| compound | symmetry | case | method | remark | result |
|---|---|---|---|---|---|
| the gas-phase reaction MoI4 → MoI3 + I | - | - | ωB97M-V//PBE0-D3(BJ) | not checked against measurements; unsure, as CCSD(T) disagrees | ΔH_rxn at 298 K 191.0 kJ/mol |
| bare (1̄11) surface of monoclinic HfO₂ | - | C atom (bonded to 3 H and N; C-N 1.49 Å) of intact adsorbed SiMe3(NMe2), θ = 0.76 nm⁻² | r2SCAN on r2SCAN+rVV10 geometries | - | ground-state Bader charge of C 0.24 e; Bader charge on C in the core-hole state, including the charge of the hole -0.81 e; change in adsorbate Bader electron population from the ground state to the core-hole state (overestimates electron transfer) 0.11 |
| orthorhombic Pd₂Zn | Pnma | r²SCAN geometry, b < a < c setting | HSE06 | - | Sharvin conductance per unit area through the (111) plane 0.415 ×10¹⁵ S/m² |
| H atom elimination from As₂H₄ upon gas-phase electron capture to leave the AsH₂AsH⁻ anion | - | parent molecule: diarsane | CCSD(T)//ωB97X-D3(BJ) | not checked against measurements | thermodynamic threshold energy at 0 K 1.48 eV |
| amorphous InGaO_x (In/Ga = 1/2) | - | Ga atom (bonded to 5 O; 3.87 Å from the defect) at an O vacancy (charge 0; the missing O was bonded to 2 In and 1 Ga; nearest metals Ga at 1.6 Å, In at 1.9 Å, In at 2.4 Å, Ga at 3.0 Å and Ga at 3.4 Å) | r²SCAN | such values missed their lab check; a learned potential made the glass | gallium-71 quadrupolar coupling C_Q -15.6 MHz; EFG tensor asymmetry 0.89 |
| reaction Ru(tmm)(CO)3(g) + 4 HCOOH(g) → Ru(s) + 11 CO(g) + 7 H2(g) | - | tmm: trimethylenemethane | RPBE//rev-vdW-DF2 | this method missed its lab check, putting depositions too far uphill | electronic energy of reaction 10.56 eV; free energy change of the reaction at 200 °C, 1 bar of each gas -0.01 eV; free energy change of the reaction at 300 °C, 1 bar of each gas -1.80 eV; free energy change of the reaction at 400 °C, 1 bar of each gas -3.61 eV |
| surface reaction RhCl(PF₃)₂_ads → Rh(PF₃)₂_ads + Cl_ads on Rh(111) with 10.2 × 10¹⁴ cm⁻² of preadsorbed Si | - | A = 1.57 nm² | rev-vdW-DF2 | this method missed its lab check on clean surfaces' barriers; an adsorbed state may be short-lived; it may split as it lands; no saddle, as the path falls straight to the products | forward barrier on the proposed reaction coordinate, measured from the adsorbed reactant 0.22 eV |
| H-passivated Ge(001)-(2×1) | - | reaction H* + H* → H2(g) (recombinative desorption) with one atom from each of two neighbouring top atoms that aren't dimerised (GeH-H and SnH-H), surface supercell of 2.56 nm² | r2SCAN+rVV10 | - | transition-state interatomic distance of the H–H bond made in the reaction 0.78 angstrom; TS bond length of the Ge–H bond that is cleaved 2.53 angstrom; TS bond length of the Sn–H bond that is cleaved 2.29 angstrom; lower bound on the imaginary mode frequency at the first-order saddle point 378 1/cm |
| CH₃CH₂C* on the Si-terminated hexagonal MoSi₂(101̄1) surface | - | - | rev-vdW-DF2 | this method missed its lab check | formation energy relative to CH₄(g) and H₂(g) 2.17 eV |
| TiN(111) capped by 1 ML O in the next-layer N positions, with one in three O bearing H | - | reaction O-H* + HfCl4 → O-HfCl3* + HCl, at a gas pressure of 10 Pa, in a 0.93 nm² simulation cell | transition-state theory on r2SCAN+rVV10 | this method missed its lab check on sticking probabilities; a higher saddle may lie on the way; includes a surface proton's move; other bonds change too | activation energy for reaction out of the adsorbed state from the Arrhenius equation at 250 °C 0.20 eV; log10(A / s⁻¹) for the reaction from the adsorbed state at 250 °C 12.5; common logarithm of the forward reaction rate coefficient (per second, from the adsorbed state) at 250 °C 10.6 |
| pair of neutral B and Cl atoms in vacuum | - | lowest electronic state found, relative to the separated-atom limit | scalar-relativistic MP2 | not checked against measurements | energy relative to the separated atoms at R = 0.7 Å 102.0 eV; energy relative to the separated atoms at R = 0.8 Å 64.12 eV; energy relative to the separated atoms at R = 0.9 Å 37.66 eV; energy relative to the separated atoms at R = 1 Å 20.29 eV; energy relative to the separated atoms at R = 1.1 Å 9.369 eV; energy relative to the separated atoms at R = 1.2 Å 2.692 eV |
| reduced-density amorphous InGaZnO₄ (ρ = 4.75 g cm⁻³) | - | O atom (neighbours Ga at 1.83 Å (which has 4 O), Zn at 2.03 Å (4 O), In at 2.08 Å (4 O); 2.61 Å from the defect) at interstitial H (charge -1; as H on metal; nearest metals Zn at 1.7 Å, In at 2.1 Å, Zn at 2.9 Å, In at 2.9 Å and Ga at 3.3 Å) | r²SCAN | not checked against measurements; a learned potential made the glass; usually not the lowest form at this charge; without the cell's charged background, about 0.2 eV higher per unit of positive charge; with the core hole its sign may differ | O 1s binding energy shift in the initial-state approximation, relative to the O mean in the pristine film -0.58 eV; O 1s binding energy shift in the initial-state approximation, relative to the same atom without the defect -1.12 eV |
| ZrO₂ (polar orthorhombic, Pca2_1) co-doped with Al on 6.25% and Gd on 6.25% of cation sites, with charge-compensating vacancies on 3.12% of the O sublattice | - | relaxed lattice parameters and positions (zero stress), one Zr₂₈Al₂Gd₂O₆₂ SQS, no configurational averaging | r²SCAN | not checked against measurements; a more distorted form of the stress-free polar phase is lower | B_H 178 GPa; Hill shear modulus, G_H 80 GPa |
| SiI3CH3 adsorbed on Si-terminated Mo3Si(110) | - | - | r2SCAN+rVV10//rev-vdW-DF2 | the same calculation in rev-vdW-DF2 missed its lab check on binding energies | G_ads (harmonic), 10 Pa, 200 °C -0.72 eV; G_ads (harmonic), 10 Pa, 300 °C -0.45 eV; G_ads (harmonic), 10 Pa, 400 °C -0.18 eV |
| vacancy-compensated Ni-doped Pca2₁ ZrO₂, Ni on 6.25% of cation sites and vacancies on 3.12% of O sites | - | relaxed lattice parameters and positions (zero stress), one Zr₃₀Ni₂O₆₂ SQS, no configurational averaging | PBEsol | not checked against measurements | lattice constant a 5.232 angstrom; cell length b 5.049 angstrom; c-axis lattice constant 5.082 angstrom |
| Cl-terminated Si(001)-2×1 (except at the reaction site) | - | reaction SiF4(g) → SiF3* + F* (dissociative adsorption) at the two atoms of one dimer (bare Si and bare Si), simulation cell of area 2.36 nm² | transition-state theory on HSE06-D3(BJ)//r2SCAN+rVV10 with a ωB97M-V cluster correction | r2SCAN+rVV10 missed its lab check on barriers | log10 of the gas-surface reaction rate per available site (s⁻¹) at a reactant partial pressure of 1 Torr and 400 °C 0.7; log10 of the gas-surface reaction rate per available site (s⁻¹) at a reactant partial pressure of 1 Torr and 600 °C 1.0; log10 of the gas-surface reaction rate per available site (s⁻¹) at a reactant partial pressure of 1 Torr and 800 °C 1.3; log10 of the gas-surface reaction rate per available site (s⁻¹) at a reactant partial pressure of 1 Torr and 1000 °C 1.5; lg(k/s⁻¹) for passage over the barrier from the adsorbed state at 400 °C 8.1; lg(k/s⁻¹) for passage over the barrier from the adsorbed state at 600 °C 8.8 |
| alpha-quartz SiO2 | P3221 | Pb on Si's site, charge +1, spin 1/2, about C1 symmetry, nucleus: Si with 4 O at 1.60 to 1.64 Å, 3.35 Å from the atom with the most spin | HSE06 | HSE06, which gave the structure, may spread the hole too far; the isotropic part lacks core polarization | smallest-magnitude principal value of the ²⁹Si hyperfine tensor 1.64 MHz; ²⁹Si principal hyperfine coupling constant (intermediate in magnitude) 2.89 MHz; largest-magnitude principal value of the ²⁹Si hyperfine tensor 3.03 MHz |
| atomic N adsorbed on bare C54-TiSi2(001) | - | coverage 0.64 per nm² | optB88-vdW | not checked against measurements; may include a relaxation of the slab itself; the thin slab distorts; the surface is metastable, as it has a lower form | energy of adsorption, negative when adsorption is favorable -6.85 eV; adsorption energy referenced to half a gas-phase N₂ molecule -1.75 eV |
| Si(001)/Si₄O₅N₂ interface | - | Si dangling bond (backed by three Si, a model of the Pb1 centre) near the interface, 1.0 Å into the Si from interface 2, total charge 0, reaction: Si-H + H2O → Si-OH + H2 | r2SCAN+rVV10 + transition-state theory with a kT/h prefactor | one path at one site in one model; the bonds that change differ from those named; not checked against measurements | common logarithm of the forward rate coefficient in s⁻¹, with zero-point correction, at 125 °C -11.5; common logarithm of the forward rate coefficient in s⁻¹, with zero-point correction, at 400 °C -1.3 |
| pair of neutral Be and Ba atoms in vacuum | - | lowest electronic state found, relative to the separated-atom limit | scalar-relativistic PBE0 | not checked against measurements | energy relative to the separated atoms at R = 2.6 Å 0.180 eV |
| monoclinic ZrO₂ | P2₁/c | cobalt-on-zirconium substitution (Co_Zr), total magnetization (μB): 4 for q = +1, 5 for q = 0 | HISS | the same atoms are lower as another defect; the spin is unsure; such values missed their lab check | energy released on relaxing charge state +1 from the equilibrium geometry of charge state 0 to its own 1.14 eV; Huang–Rhys factor in charge state +1, starting from the geometry of charge state 0 28; effective phonon energy at charge +1, +1/0 configuration coordinate 34 meV; energy released on relaxing charge state 0 from the equilibrium geometry of charge state +1 to its own 1.55 eV; Huang–Rhys factor in charge state 0, starting from the geometry of charge state +1 35; effective phonon energy at charge 0, +1/0 configuration coordinate 40 meV |
| vapor-phase conversion of AlH(CH₃)₂ and AlI₃ into AlH(CH₃)I and Al(CH₃)I₂ by exchange of ligands | - | - | ωB97X-D3(BJ) | - | reaction entropy change ΔS at 298 K and a pressure of 1 bar 24.1 J/(mol K); zero-point energy difference (products minus reactants) 1.6 kJ/mol |
| uncovered (111) face of iridium | - | surface Ir atom (bonded to H and 9 Ir, and to C of the adsorbate; level with the adsorbate-free surface's top heavy atom) beside intact adsorbed RuCp2, θ = 0.98 nm⁻² | PBEsol ΔSCF on r2SCAN+rVV10 geometries | its lab check passed, but had no case like this; partly dissociated, with a bond stretched by over 18%; at best metastable, as a reacted form is lower | BE(Ir 4f7/2) relative to the Fermi edge with single-line experimental calibration 60.54 eV; XPS chemical shift of Ir 4f7/2 from the substrate component -0.27 eV |
| amorphous 1:1:2 indium-gallium-zinc oxide | - | Zn atom (bonded to 4 O; 2.38 Å from the defect) at interstitial H (charge -1; as a hydroxyl; nearest metals Ga at 2.3 Å, Zn at 2.4 Å, Zn at 2.5 Å, Zn at 2.5 Å and In at 3.1 Å) | r²SCAN | not checked against measurements; a learned potential made the glass; it may ionize in a larger cell; metals trap two of the electrons, and in HSE06 such forms are almost never as stable as charge +1; without the cell's charged background, about 0.2 eV higher per unit of positive charge; with the core hole its sign may differ | Zn 1s binding energy shift in the initial-state approximation, relative to the Zn mean in the pristine film 0.21 eV; Zn 1s binding energy shift in the initial-state approximation, relative to the same atom without the defect 0.36 eV |
| dissociative electron capture by gaseous CF₃CH₂OH to give CF₂CH₂OH + F⁻ | - | parent molecule: 2,2,2-trifluoroethanol | ωB97M-V//ωB97X-D3(BJ) | not checked against measurements | thermodynamic threshold energy at 0 K 2.12 eV |
| HfN(100) (Hf/N termination) with a cyclopentadienyl adlayer | - | A = 1.54 nm² | rev-vdW-DF2 | - | electron work function at a surface coverage of 0.6 nm⁻² 2.99 eV; average Bader charge per adsorbate at a coverage of 0.6 nm⁻² -0.68 e; electron work function at a surface coverage of 1.3 nm⁻² 3.12 eV; average Bader charge per adsorbate at a coverage of 1.3 nm⁻² -0.67 e; electron work function at a surface coverage of 1.9 nm⁻² 3.24 eV; average Bader charge per adsorbate at a coverage of 1.9 nm⁻² -0.67 e |
| AlN(101̄0) with one OH on each surface Al atom and one H on each surface N atom | - | Hf atom (bonded to 4 Cl, and to 2 O of the surface) of intact adsorbed HfCl4, θ = 1.08 nm⁻² | r2SCAN ΔSCF on r2SCAN+rVV10 geometries | its lab check passed, but had no case like this; the surface is metastable, as it has a lower form; its calibration, in a metal, may not carry over; less sure for a transition metal in a compound | Hf 4f7/2 BE (vs. E_vac of the adsorbate-free surface, one-point calibration to experiment) 21.95 eV |
| Al-doped wurtzite Zn₀.₆₇Mg₀.₃₃O with Al on 4.17% of cation sites and charge-compensating vacancies on 2.08% of cation sites | - | relaxed lattice parameters and positions (zero stress), one Zn₂₉Mg₁₆Al₂O₄₈ SQS, no configurational averaging | HSE06 | the same calculation in r2SCAN+rVV10 missed its lab check | high-frequency relative permittivity ε_∞ perpendicular to c 3.26; ion-clamped dielectric constant parallel to c 3.31 |
| gaseous NbCl4(NHMe) | - | name: tetrachloro(methylamido)niobium | binary-encounter-Bethe (BEB) theory on Hartree-Fock orbitals with an ωB97M-V threshold | not checked against measurements; Hartree-Fock's electronic state may differ from DFT's | k_iz (Maxwellian, T_e = 2 eV) 3e-16 m³/s; k_iz (Maxwellian, T_e = 3 eV) 3e-15 m³/s; k_iz (Maxwellian, T_e = 5 eV) 2.3e-14 m³/s; k_iz (Maxwellian, T_e = 10 eV) 1.3e-13 m³/s |
| H2O adsorbed on GaN(0001), with H on three in four of the top Ga atoms | - | molecularly adsorbed at 0.95 per nm² | ωB97M-V//r2SCAN+rVV10 | not checked against measurements; the slab has an unscreened polarization field | energy of adsorption, negative when adsorption is favorable -1.40 eV |
| perovskite polymorph of BaZrO₃ | - | (001) film at +3% biaxial strain, space group Ima2, pseudocubic axes a ≤ b | LDA | not checked against measurements; its symmetry isn't settled | a 4.270 angstrom; unit-cell dimension b 4.270 angstrom; c lattice parameter 4.076 angstrom; cell volume per formula unit 74.32 Å³; average inter-octahedral bond angle at the shared anions 169.9 deg |
| gaseous WSF | - | name: fluorosulfidotungsten | PBE0-D3(BJ)//ωB97X-D3(BJ) | not checked against measurements; a ground state's spin is unsure | electron affinity (adiabatic) 1.78 eV; first VDE of the corresponding monoanion 1.88 eV |